PBEsol predicts that wurtzite-type AlN with lutetium substituted on 16.7% of the cation sites (stress-free, one quasi-random Al40Lu8N48 cell) has a longitudinal sound speed along c at open circuit of 7.92 km/s.
a mean-field microkinetic model on optB88-vdW//rev-vdW-DF2 (worse than guessing on published processes) predicts that molybdenum thermal ALD on the Mo(110) surface by alternating MoOCl4 and NH3 pulses (doses: 10 Pa for 2 s then 100 Pa for 10 s, with 5 s purges) (remark: this model missed its lab check; saturation is unsure, as dense layers rebuild the surface; no growth of Mo, with solid MoO2 favoured; that may be false, as this functional puts deposition too far uphill) has a net Mo growth per cycle (200 °C) of 0.00 atoms/nm², a net Mo growth per cycle (300 °C) of 0.00 atoms/nm² and a net Mo growth per cycle (400 °C) of 0.00 atoms/nm².
r2SCAN+rVV10 predicts that an inhibitor layer of CF3C2H4SH (bound by CF3C2H4SH → C3H4SF3* + ½ H2) on bare Ru(0001) (1.57 nm² cell) (remark: this method missed its lab check on layers' densities and losses) has a reaction energy per added molecule (from 0 to 0.6 per nm²) of -2.68 eV, a reaction energy per added molecule (from 0.6 to 1.3 per nm²) of -2.66 eV, a reaction energy per added molecule (from 1.3 to 1.9 per nm²) of -2.62 eV, a reaction energy per added molecule (from 1.9 to 2.5 per nm²) of -2.68 eV, a reaction energy per added molecule (from 2.5 to 3.2 per nm²) of -2.62 eV and a reaction energy per added molecule (from 3.2 to 3.8 per nm²) of -2.70 eV.
r²SCAN predicts that Ge:Hf0.5Zr0.5O2, monoclinic P21/c, with Ge on 3.12% of cation sites and uncompensated V_O on 1.56% of O sites (stress-free, one quasi-random Zr16Hf15GeO63 cell) (remark: not checked against measurements) has a mean static permittivity (at fixed strain) of 18.9, a mean optical permittivity of 4.75, a lowest principal static permittivity (at fixed strain) of 15.9, a middle principal static permittivity (at fixed strain) of 19.7 and a highest principal static permittivity (at fixed strain) of 21.0.
HSE06 gives the vacancy (VSi) in diamond cubic Si (in its lowest form at each charge) (remark: a charge isn't stable at this strain) a change in formation energy at a hydrostatic volume change of -1.5% (charge +1, Fermi level at the valence band top) of -108 meV and a change in formation energy at -1% strain under uniaxial stress along [110] in the most favourable orientation (charge +1, Fermi level at the valence band top) of -73 meV.
r²SCAN gives an O atom (bonded to 3 In and 1 Zn; 3.30 Å from the defect) at interstitial H (charge -1; as H on metal; nearest metals In at 1.8 Å, In at 2.1 Å, In at 2.7 Å, Zn at 3.1 Å and Zn at 3.4 Å) in amorphous In-Zn oxide (In:Zn = 2:1) (remark: such values missed their lab check; a learned potential made the glass; usually not the lowest form at this charge) a quadrupole coupling C_Q of ¹⁷O of -1.38 MHz and a field-gradient asymmetry η of 0.61.
r2SCAN+rVV10 predicts that Hf,C-codoped wurtzite Al0.75Sc0.25N with 8.33% of the cation sites occupied by Hf and 8.33% of the anion sites by C (stress-free, one quasi-random Al32Sc12Hf4C4N44 cell, lowest unconstrained path found for polarization reversal in 48 formula units) (remark: not checked against measurements) has a switching barrier of 62.0 meV per formula unit.
r2SCAN-D4//ωB97X-D3(BJ) predicts that the gas-phase dissociative ionization e⁻ + GaMeF → GaF + CH3⁺ + 2 e⁻ (remark: not checked against measurements) has a thermochemical threshold energy at 0 K of 10.90 eV.
r2SCAN-D4//ωB97X-D3(BJ) gives gaseous BH2(CF3) (name: (trifluoromethyl)borane) (remark: this method's mean absolute error is over its lab check's limit) a vertical ionization energy of 12.39 eV.
r2SCAN + transition-state theory with a kT/h prefactor predicts that a Si dangling bond with threefold C back-bonding near the nitrided SiO2/4H-SiC interfaces on the polar c-plane faces (0.7 Å into the 4H-SiC from interface 1, the Si face, (0001), of 4H-SiC against nitrided SiO2, total charge 0, reaction: Si-H + H′2 → Si-H′ + HH′) (remark: one path at one site in one model; the same calculation in HSE06 missed its lab check) has a log10 of the zero-point-corrected forward rate per second (at 125 °C) of -17.5, a log10 of the zero-point-corrected forward rate per second (at 400 °C) of -4.8, a log10 of the zero-point-corrected reverse rate per second (at 125 °C) of -17.5 and a log10 of the zero-point-corrected reverse rate per second (at 400 °C) of -4.8.
PBEsol predicts that an ordered alloy with As on 1 of 8 N sites in AlN (aluminum nitride) in P63mc (wurtzite structure, neutral Al8N7As cell of symmetry P3m1, in tension along [0001], other stresses relaxed) has a true tensile stress (at 11.2% tensile strain) of 26.9 GPa, a true tensile stress (at 11.9% tensile strain) of 27.2 GPa and a true tensile stress (at 12.2% tensile strain) of 27.2 GPa.
rev-vdW-DF2 gives an adsorbed O atom on the Ir(111) surface (the most weakly bound atom of an adsorbed layer of 10.3 O atoms/nm² (6 per cell), with the others left on the surface, most stable site) a vibrational frequency of O in the fixed host (lowest of three modes) of 392 cm⁻¹, a vibrational frequency of O in the fixed host (middle of three modes) of 404 cm⁻¹ and a vibrational frequency of O in the fixed host (highest of three modes) of 510 cm⁻¹.
r2SCAN+rVV10 gives InMe3 adsorbed on bare Co(0001) (coverage 1.19 per nm², reacted: split into InCH3 (on Co) and 2 × CH3 (on Co), 2 In-C bonds opened) (remark: this method missed its lab check) a reactive adsorption energy from the gas (negative if exothermic) of -3.35 eV.
HISS gives N on O's site in amorphous In-Ga-Zn oxide (In:Ga:Zn = 1:1:2) (at an O site originally bonded to Ga at 1.86 Å, Ga at 1.88 Å, Zn at 1.99 Å) (remark: a learned potential made the glass; not checked against measurements, and a related check on crystals missed; a single hole may be bound too weakly; one site in one model; includes a lasting rearrangement of the glass) an effective correlation energy U of 1.20 eV.
PBEsol (partly with r2SCAN force constants) + T-matrix and Boltzmann transport predicts that Cr on Si's site in 3C-SiC in F-43m (neutral, 2 unpaired electrons, 1e20 defects/cm³) (remark: the same calculation in r2SCAN missed its lab check; leaves out scattering by the defect's spin or reorientation; may not be converged in the phonon mesh; from a small supercell, whose images affect the defect strongly) has a reduction of the lattice thermal conductivity at 300 K of 46 % and an added thermal resistivity at 300 K of 1.7 m K/kW.
r2SCAN-D4//ωB97X-D3(BJ) predicts that the gas-phase ion-pair formation e⁻ + GeEtCl2 → GeEtCl⁺ + Cl⁻ + e⁻ (remark: not checked against measurements) has a thermochemical threshold energy at 0 K of 7.61 eV.